Simulation summary

crystal, space group, case, functional, remark, result
Pd, "Fm-3m, cubic", "in tension along [100], other stresses relaxed", DFT (r2SCAN), "a lower, probably false magnetic state was set aside; past the first instability in r2SCAN", relative change in volume ΔV/V_0 under 22.5% tensile strain 9.0 %; relative change in volume ΔV/V_0 under 25% tensile strain 10.6 %; relative change in volume ΔV/V_0 under 27.5% tensile strain 12.1 %; relative change in volume ΔV/V_0 under 30% tensile strain 13.7 %; relative change in volume ΔV/V_0 under 32.5% tensile strain 15.4 %; relative change in volume ΔV/V_0 under 35% tensile strain 17.1 %
Ge, "Fd-3m, cubic", "ordered substitutional alloy with Zn occupying 1/16 of the Ge sites, neutral Ge15Zn cell of symmetry F-43m, in shear on (111) along [11-2], other stresses relaxed", DFT (r2SCAN), -, relative volume change at 1.4% shear strain 0.0 %; relative volume change at 3.5% shear strain 0.0 %; relative volume change at 7% shear strain -0.1 %; relative volume change at 10.5% shear strain -0.2 %; relative volume change at 14% shear strain -0.4 %; relative volume change at 17.5% shear strain -0.6 %
GaN, "F-43m, cubic", "in tension along [111], other stresses relaxed", DFT (r2SCAN), -, relative change in volume ΔV/V_0 under 1% tensile strain 0.7 %; relative change in volume ΔV/V_0 under 2.5% tensile strain 1.7 %; relative change in volume ΔV/V_0 under 5% tensile strain 3.4 %; relative change in volume ΔV/V_0 under 7.5% tensile strain 5.4 %; relative change in volume ΔV/V_0 under 10% tensile strain 7.4 %; relative change in volume ΔV/V_0 under 12.5% tensile strain 9.7 %
W, "Im-3m, cubic", "ordered substitutional alloy with Mo occupying 1/16 of the W sites, neutral W15Mo cell of symmetry Pm-3m, in tension along [100], other stresses relaxed", DFT (r2SCAN), -, relative change in volume ΔV/V_0 under 15% tensile strain 5.2 %; relative change in volume ΔV/V_0 under 17.5% tensile strain 5.5 %; relative change in volume ΔV/V_0 under 20% tensile strain 5.4 %
PtAl2, "Fm-3m, cubic", "fluorite-type structure, under a constant hydrostatic pressure of 8 GPa, in tension along [100], other stresses relaxed, stress and strain counted from the hydrostatic state", DFT (r2SCAN), past the first instability in r2SCAN, relative change in volume ΔV/V_0 under 25% tensile strain 4.0 %; relative change in volume ΔV/V_0 under 27.5% tensile strain 4.6 %; relative change in volume ΔV/V_0 under 30% tensile strain 5.3 %; relative change in volume ΔV/V_0 under 32.5% tensile strain 6.1 %; relative change in volume ΔV/V_0 under 35% tensile strain 7.2 %; relative change in volume ΔV/V_0 under 37.5% tensile strain 8.0 %
V, Im-3m, "in tension along [100], other stresses relaxed", DFT (r2SCAN), -, relative change in volume ΔV/V_0 under 1% tensile strain 0.3 %; relative change in volume ΔV/V_0 under 2.5% tensile strain 0.7 %; relative change in volume ΔV/V_0 under 5% tensile strain 1.6 %
SiC, "F-43m, cubic", "in biaxial tension in (111), equal strains in the plane, free along its normal", DFT (r2SCAN), -, dilatation (V − V_0)/V_0 at ε_biaxial = 12% 23.3 %; dilatation (V − V_0)/V_0 at ε_biaxial = 14% 27.5 %; dilatation (V − V_0)/V_0 at ε_biaxial = 16% 31.8 %; dilatation (V − V_0)/V_0 at ε_biaxial = 18% 36.1 %; dilatation (V − V_0)/V_0 at ε_biaxial = 20% 40.5 %; dilatation (V − V_0)/V_0 at ε_biaxial = 22% 45.0 %
Cu, Fm-3m, "ordered alloy with Zn on 1 of 16 Cu sites, neutral Cu15Zn cell of symmetry Im-3m, in tension along [110], other stresses relaxed", DFT (r2SCAN), -, relative change in volume ΔV/V_0 under 1% tensile strain 0.3 %; relative change in volume ΔV/V_0 under 2.5% tensile strain 0.7 %; relative change in volume ΔV/V_0 under 5% tensile strain 1.2 %; relative change in volume ΔV/V_0 under 6.2% tensile strain 1.4 %; relative change in volume ΔV/V_0 under 7.5% tensile strain 1.5 %; relative change in volume ΔV/V_0 under 8.1% tensile strain 1.5 %